Simulation summary

DFT-PBE gives the (010) surface plane of zirconium titanium iron hydride (ZrTiFe2H2) (Amm2) (6.0 Å thick film) a calculated bandgap energy of 0.00 eV.